Calculated properties

At the PBEsol on HSE06 geometries level, a B–Mg defect pair (BN–MgB) in hexagonal BN (at the measured lattice, charge +2, spin 1/2, about Cs symmetry, nucleus: B with 3 N at 1.44 to 1.47 Å, 2.66 Å from the atom with the most spin, mean of 2 alike) shows an isotropic ¹¹B hyperfine coupling a of 4.79 MHz, an axial ¹¹B hyperfine coupling b (A∥ = a + 2b) of 0.77 MHz, a quadrupole coupling eQVzz/h of ¹¹B of 3.46 MHz and a net spin on the atom (in its Voronoi cell) of 0.005 electrons.